Calculated properties

orthorhombic RbB4CN3 in Pccn, no. 56
functional: r2SCAN
V/N: 14.3 Å³ per atom